Calculated properties

## thermal ALD of TiSi2 on Si-terminated C49-TiSi2(021) (axes a < c < b) from TiCl4, then SiH2Cl2, doses: 10 Pa for 2 s then 100 Pa for 10 s, with 5 s purges
a mean-field microkinetic model on rev-vdW-DF2 (worse than guessing on published processes) results
remark: this model missed its lab check; some by-products' volatility is assumed; saturation is unsure, as dense layers rebuild the surface; no growth of TiSi2; that may be false, as this functional puts deposition too far uphill
net Si gain per ALD cycle at a substrate temperature of 300 °C: 0.0058 atoms/nm²